## ordered Ga0.5In0.5P0.5As0.5 (space group Ima2, No. 46)
MACE-MPA-0 (machine-learned potential) results
volume: 25.2 Å³/atom